DFT results

When ordered Ta0.75Nb0.25O5As in P21 is calculated with an optimally tuned hybrid (PBE-based, with a spin-orbit correction), the calculated excess of the least direct gap over the band gap, by the optimally tuned hybrid is 0.00 eV.

We ran DFT (r2SCAN) on AlBe3N3 in P63/mmc and found that its density is 3.16 g/cm³, its energy above competing phases is 71 meV/atom and its cohesive energy is 5.45 eV/atom.